Calculated properties

With HSE03, we obtain for a substitutional Ta impurity at the Ti site (site 2 of 2) in ordered Zr0.4Ti0.6C [Immm] (1 out of 15) a density of states within about 0.4 eV of the Fermi level of 0.120 states/eV per atom.
With HSE06, we obtain for the (101) face of ordered NiGa0.8Al0.2 [P4/mmm] (8.5 Å thick) (remark: doubtful: it includes the strain energy of another functional's geometry) a surface energy of 2.0 J/m2.
Calculations on a substitutional Cl impurity at the Si site in BaSi2 (barium silicide) [P4_332] (1 out of 32) with r²SCAN yield a calculated gap between filled and empty levels of 0.000 eV.
With r²SCAN, we obtain for the (010) face of SrMg3SnN4 [Cm] (3.4 Å thick) a mean distance to the nearest neighbour of 2.007 Å, a distance between the film's outermost nuclei of 1.725 Å and a shortest distance between two atoms of 1.924 Å.